Br6SbY (space group P312) | HSE06+D3 | cell volume per atom: 33 Å3/atom